First-principles data

Calculations on PdPt₅Ag₂ in Immm, No. 71 with r²SCAN yield an average distance d_avg from Pt to the 12 nearest atoms of 2.804 Å.
Calculations on Nb2Pd3Pt3 in C222 with r²SCAN yield an average distance d_avg from Pt to the 12 nearest atoms of 2.798 Å.
With r²SCAN, we obtain for NiPt₂Cu₂Ga in P2/m, No. 10 an average distance d_avg from Pt to the 12 nearest atoms of 2.651 Å.
Calculations on Pd₂Pt₃Ag₄ in Fmm2, No. 42 with r²SCAN yield an average distance d_avg from Pt to the 12 nearest atoms of 2.820 Å.